[RPBE ΔSCF on r²SCAN+rVV10 geometries] bare Ta(110), surface Ta atom (bonded to H and 10 Ta, and to Si of the adsorbate; 0.1 Å above the adsorbate-free surface's top heavy atom; Ta-Ta 2.77 to 3.61 Å, Ta-adsorbate Si 2.54 Å; one of 2 alike) beside reacted Si2H6 (split into H2Si2 (on Ta) and 4 × H (on Ta)), coverage 0.81 per nm² (remark: its lab check passed, but had no case like this; other products may be lower): EB(Ta 4f7/2) (EF = 0, calibrated to one experimental line) = 21.82 eV, Ta 4f7/2 chemical shift referenced to the substrate's own Ta 4f7/2 line = 0.26 eV
[r²SCAN ΔSCF on r²SCAN+rVV10 geometries] distorted, bare (100) slab of cubic TaN, surface Ta atom (bonded to 5 N, and to Cl of the adsorbate; 0.7 Å below the adsorbate-free surface's top heavy atom; one of 2 alike) beside intact adsorbed TaCl5, surface coverage 0.65 nm⁻² (remark: its lab check passed, but had no case like this; the thin slab distorts; the surface is metastable, as it has a lower form; the slab is probably too thin, so it may be 0.4 eV off; its calibration, in a metal, may not carry over): EB(Ta 4f7/2) (EF = 0, calibrated to one experimental line) = 24.10 eV
[PBEsol ΔSCF on r²SCAN+rVV10 geometries] β-Si3N4(0001) with 6.0 NH2 and 6.0 NH per nm², Ta atom (in a molecule with no bond to the surface; bonded to 5 N) of intact adsorbed Ta(NMe2)5, coverage 0.67 per nm² (remark: its lab check passed, but had no case like this; its calibration, in a metal, may not carry over; less sure for a transition metal in a compound): Ta 4f7/2 core ionization energy (relative to the vacuum level of the surface with no adsorbate, calibrated using one experimental peak) = 28.12 eV